Within DFT-PBEsol, Ir3RuTe8 [R-3, No. 148] is found to have a density of states within about 0.4 eV of the Fermi energy of 0.611 states/eV per atom.